Computed values

| Crystal | Symmetry | Theory | Result |
|---|---|---|---|
| TlAgSeCl6 | P312 | r²SCAN+rVV10 | average Bader charge of Tl 0.80 e; average Bader charge of Ag 0.65 e; average Bader charge of Se 1.27 e; average Bader charge of Cl -0.45 e |
| C₇H₁₅N₃O₆ | #1 | r²SCAN+rVV10 | average Bader charge of C 0.86 e; average Bader charge of H 0.36 e; average Bader charge of O -1.26 e; average Bader charge of N -1.27 e |
| junitoite (CaZn₂Si₂O₇·H₂O) | - | r2SCAN | average Bader charge of Ca 1.68 e; average Bader charge of Zn 1.35 e; average Bader charge of H 0.62 e; average Bader charge of Si 3.31 e; average Bader charge of O -1.53 e |
| MgNi3Zn2 | P4/mmm | r2SCAN | average Bader charge of Mg 1.55 e; average Bader charge of Ni -0.66 e; average Bader charge of Zn 0.21 e |
| intermetallic ScCu₃ | #166 | r2SCAN | average Bader charge of Sc 1.56 e; average Bader charge of Cu -0.52 e |
| Cs₄MnAs₂S₈ | #2 | r²SCAN+rVV10 | average Bader charge of Cs 0.82 e; average Bader charge of Mn 1.29 e; average Bader charge of As 1.20 e; average Bader charge of S -0.87 e |
| Ca2Mn(PO4)2·2H2O | P-1 | r²SCAN+U | average Bader charge of Ca 1.66 e; average Bader charge of Mn 1.61 e; average Bader charge of H 0.64 e; average Bader charge of P 3.86 e; average Bader charge of O -1.52 e |
| BaPaBeAs3 | P21/m | r²SCAN+rVV10 | average Bader charge of Ba 1.38 e; average Bader charge of Pa 1.91 e; average Bader charge of Be 1.53 e; average Bader charge of As -1.61 e |